DFT results

* MgLaNi$_2$Al$_2$ (P$\bar{3}$m1): MACE-MPA-0 (machine-learned potential) polycrystalline shear modulus in the Voigt-Reuss-Hill approximation 36.91 GPa, VRH-averaged elastic modulus E 93.73 GPa, c$_{11}$ 145.2 GPa, c$_{12}$ 56.90 GPa, c$_{13}$ 34.98 GPa, c$_{33}$ 90.65 GPa
* Bi$_2$RuFeO$_6$ (C2/m): MACE-MPA-0 (machine-learned potential) polycrystalline shear modulus in the Voigt-Reuss-Hill approximation 36.63 GPa, VRH-averaged elastic modulus E 98.56 GPa, ν$_{VRH}$ 0.345, aggregate compressional wave velocity V$_P$ 4.265 km/s, shear sound speed (polycrystalline) 2.073 km/s, Debye temperature Θ$_D$ from the average sound velocity 294.4 K